DFT results

With TASK, we obtain for O vacancy with added N near the amorphous Al2O3/amorphous InGaZnO4 interface (distance from interface 1 into the amorphous Al2O3: 1.2 Å) (remark: one site in one model; one charge is only metastable; the glass itself may hold the carrier; includes a wider rearrangement of the stack; an unsure charge correction; the same calculation in HSE06 missed its lab check) a (+4/+3) charge transition level above the a-InGaZnO4 VBM of 0.02 eV.